{"compound": "In2 N1 Ni6", "space_group": "Fm-3m", "method": "PBEsol", "D(E) averaged from about 0.2 eV below to about 0.2 eV above EF [states/eV per atom]": 0.659, "GH [GPa]": 59.32, "Young's modulus (Voigt–Reuss–Hill average) [GPa]": 160.5, "single-crystal elastic constant C11 [GPa]": 235.6, "single-crystal elastic constant C12 [GPa]": 154.8, "single-crystal elastic constant C44 [GPa]": 76.76}
{"compound": "B2 Mn3", "space_group": "P4/mbm", "method": "PBEsol", "D(E) averaged from about 0.2 eV below to about 0.2 eV above EF [states/eV per atom]": 0.806, "spin polarisation near the Fermi level [%]": 30.50, "GH [GPa]": 173.1, "Young's modulus (Voigt–Reuss–Hill average) [GPa]": 433.2, "single-crystal elastic constant C11 [GPa]": 505.9, "single-crystal elastic constant C12 [GPa]": 169.3}
{"compound": "Mg4AgCu", "space_group": "I422", "method": "HSE06", "D(E) averaged from about 0.2 eV below to about 0.2 eV above EF [states/eV per atom]": 0.281}
{"compound": "Ru4Co", "system": "(0001) film, about 11 Å thick ({111} on the underlying cubic axes), with Cu for the outermost Ru", "method": "PBEsol", "D(E) averaged from about 0.2 eV below to about 0.2 eV above EF [states/eV per atom]": 1.240, "spin polarisation near the Fermi level [%]": 9.07, "max. atomic spin moment ms [μ_B]": 1.279}
{"compound": "Y3C", "space_group": "R-3m", "system": "(11-20) surface, 3.5 Å film", "method": "r2SCAN", "D(E) averaged from about 0.2 eV below to about 0.2 eV above EF [states/eV per atom]": 0.809}
{"compound": "Mo2 Nb3 W1", "system": "(001) slab, about 14 Å thick ({110} on the underlying cubic axes), with Co for the outermost Mo", "method": "r2SCAN", "remark": "doubtful", "D(E) averaged from about 0.2 eV below to about 0.2 eV above EF [states/eV per atom]": 0.780}
{"compound": "Ni1 Pt1 Sb4", "space_group": "P2/m", "system": "(1 1 0) slab, 9.5 Å film", "method": "WC", "D(E) averaged from about 0.2 eV below to about 0.2 eV above EF [states/eV per atom]": 0.358}
{"compound": "Al1 Cu1 Pd1 Zn1", "space_group": "P4mm", "method": "PBEsol", "D(E) averaged from about 0.2 eV below to about 0.2 eV above EF [states/eV per atom]": 0.284, "mean Fermi velocity ⟨vF⟩ [10⁵ m/s]": 10.30, "GH [GPa]": 43.87, "Young's modulus (Voigt–Reuss–Hill average) [GPa]": 119.8, "single-crystal elastic constant C11 [GPa]": 160.8, "single-crystal elastic constant C12 [GPa]": 143.8}
{"compound": "Ga2 In3 Te5", "space_group": "I4/mmm", "system": "(1 1 0) slab, 6.1 Å film", "method": "PBEsol", "remark": "doubtful: the k-mesh, or the interpolation on it, may be too coarse", "D(E) averaged from about 0.2 eV below to about 0.2 eV above EF [states/eV per atom]": 0.357}
{"compound": "Mo1 Nb2 Ti4", "space_group": "P-1", "system": "(0 0 1) slab, 18.1 Å film", "method": "HSE06", "D(E) averaged from about 0.2 eV below to about 0.2 eV above EF [states/eV per atom]": 0.942}
{"compound": "Al3 Rh1", "space_group": "P6_3/mmc", "system": "(11-20) slab, 10.6 Å film", "method": "optB86b-vdW", "D(E) averaged from about 0.2 eV below to about 0.2 eV above EF [states/eV per atom]": 0.299}
{"compound": "C4 Hf1 Nb2 V1", "space_group": "I4/mmm", "system": "(1 0 0) slab, 4.4 Å film", "method": "r2SCAN", "D(E) averaged from about 0.2 eV below to about 0.2 eV above EF [states/eV per atom]": 0.405}
{"compound": "Ca1 Ni1 Si2", "system": "(11-20) slab, about 8 Å thick (on the ordered crystal's own axes), with Sr for the outermost Ca", "method": "r2SCAN", "D(E) averaged from about 0.2 eV below to about 0.2 eV above EF [states/eV per atom]": 0.385}
{"compound": "Sb5 Se8", "space_group": "F-43m", "system": "(0 0 1) slab, 5.8 Å film", "method": "r2SCAN", "D(E) averaged from about 0.2 eV below to about 0.2 eV above EF [states/eV per atom]": 0.351}
{"compound": "Nb2 Ru1", "system": "(001) slab, about 10 Å thick", "method": "LDA", "D(E) averaged from about 0.2 eV below to about 0.2 eV above EF [states/eV per atom]": 1.518}
{"compound": "Co1 O6 Pb1 Ru1", "space_group": "P312", "system": "(11-20) slab, 7.6 Å film", "method": "PBEsol", "remark": "doubtful", "D(E) averaged from about 0.2 eV below to about 0.2 eV above EF [states/eV per atom]": 0.444, "spin polarisation near the Fermi level [%]": -58.83, "max. atomic spin moment ms [μ_B]": 1.618}